{"compound": "Ca2Sn3As", "space_group": "Cm", "method": "GGA-PBEsol", "energy of formation [eV/atom]": -0.56}
{"compound": "Sn2Ge2Se2STe", "space_group": "Pm", "method": "r²SCAN", "remark": "doubtful: it includes the strain energy of another functional's geometry", "energy of formation [eV/atom]": -0.25}